N on O's site in amorphous InGaZnO4 of low density (5.24 g/cm³), at an O site originally bonded to Ga at 1.87 Å, In at 2.11 Å, In at 2.15 Å by DD-PBE0 (remark: a learned potential made the glass; not checked against measurements, and a related check on crystals missed; a single hole may be bound too weakly; one site in one model) -> charge-state transition level (+/0) under the CBM 1.53 eV, charge-state transition level (0/-) under the CBM 1.87 eV, charge-state transition level (+/0) referenced to the VBM 2.28 eV, charge-state transition level (0/-) referenced to the VBM 1.94 eV